Simulation summary

bare TiN(100) versus amorphous SiO2 with 4.1 OH per nm², initial uptake of TiCl4 after the inhibitor bis(dimethylamino)dimethylsilane (100 Pa; a full layer wherever it stays), precursor at 10 Pa; transition-state theory on rev-vdW-DF2//r2SCAN+rVV10 (no better than guessing on published processes) (remark: this method missed its lab check on sticking probabilities; first steps on ideal surfaces, not a film's selectivity; one patch of a glass that a learned potential made; the slab has a lower form; this approach missed its lab check on selectivity; uptake on SiO2 may be too high; uptake on TiN(100) may be too high); log10(rate on TiN(100) / rate on SiO₂) at 150 °C 6.3; log10(rate on TiN(100) / rate on SiO₂) at 250 °C 5.9